First-principles data

Calculations on WMoC [I-4m2, #119] with SevenNet-l3i5 (machine-learned potential) yield a wavenumber of the lowest-lying optical phonon at the Brillouin zone centre (negative if imaginary) of 92.48 cm-1.

With DFT (PBEsol), we obtain for SrInGe [Pnma, #62] (+3% uniaxial strain along [100], other dimensions held) a DOS near EF (about ±0.4 eV) of 0.357 states/eV per atom, a strain energy Es of 5.264 meV/atom and a uniaxial normal stress (compression negative) of 2.296 GPa.

With PBE+U, we obtain for Ni2BO3F [Pnma] a ΔHf of -2.08 eV per atom.

With AM05, we obtain for SnSi7 [P-43m, #215] (-0.5% biaxial strain in the (001) plane) a wavenumber of the lowest-lying optical phonon at the Brillouin zone centre (negative if imaginary) of 90.33 cm-1.